When Cd6S3SeTe2 (P3m1) (ε_[11-20] = +0.75%, uniaxial) is calculated with Stillinger-Weber (force field), the atomic volume is 28 Å³ per atom.